{"compound": "wurtzite AlN", "space_group": "P63mc, No. 186", "system": "Mg-C pair (Mg_Al–C_N), charge -1, spin 1/2, about C3v symmetry, nucleus: N with 4 Al at 1.88 to 1.92 Å, 2.94 Å from the atom with the most spin, mean of 3 alike", "method": "HSE06 hybrid DFT", "principal ¹⁴N hyperfine value (smallest in size) [MHz]": 4.64, "principal ¹⁴N hyperfine value (middle in size) [MHz]": 4.70, "principal ¹⁴N hyperfine value (largest in size) [MHz]": 11.1, "core-polarization part of the isotropic ¹⁴N hyperfine coupling [MHz]": -1.94}
{"compound": "h-BN", "space_group": "P63/mmc", "system": "Mg on B's site next to N on B's site, at the measured lattice, charge +2, spin 1/2, about C1 symmetry, nucleus: N with 2 B at 1.43 Å and 1 Mg at 1.97 Å, with the most spin", "method": "HSE06 hybrid DFT", "principal ¹⁴N hyperfine value (smallest in size) [MHz]": 5.31, "principal ¹⁴N hyperfine value (middle in size) [MHz]": 6.82, "principal ¹⁴N hyperfine value (largest in size) [MHz]": 106, "core-polarization part of the isotropic ¹⁴N hyperfine coupling [MHz]": -32.8}
{"compound": "wurtzite GaN", "space_group": "P63mc", "system": "S on N's site next to a vacancy of Ga, charge 0, spin 1, about C1 symmetry, nucleus: N with 3 Ga at 1.93 to 1.94 Å, with the most spin, mean of 2 alike", "method": "HSE06 hybrid DFT", "principal ¹⁴N hyperfine value (smallest in size) [MHz]": -0.64, "principal ¹⁴N hyperfine value (middle in size) [MHz]": -0.82, "principal ¹⁴N hyperfine value (largest in size) [MHz]": 57.6, "core-polarization part of the isotropic ¹⁴N hyperfine coupling [MHz]": -19.9}